Within HSE06, CoNiFe6 (Cmmm) is found to have a theoretical energy band gap of 0.00 eV.